monoclinic Pb3GaCl7 in C2/m, monoclinic by r²SCAN+rVV10 => average net Bader charge per Pb atom 1.34 e, average net Bader charge per Ga atom 0.79 e, average net Bader charge per Cl atom -0.69 e